Task: estimate the PBE0-D3(BJ) result for the gas-phase reaction Fe(CO)4(NMe3) → Fe(CO)4 + NMe3.
Answer: d(Fe-N) to the leaving ligand in the reactant 2.119 Å, total Wiberg-Mayer bond index to the leaving ligand 0.29, relaxed force constant of the cleaved bond, before cleavage 118 N/m, sum of Bader atomic charges over the leaving ligand in the reactant 0.17 e and non-ZPE-corrected dissociation energy to fragments in their unrelaxed geometries 201 kJ mol⁻¹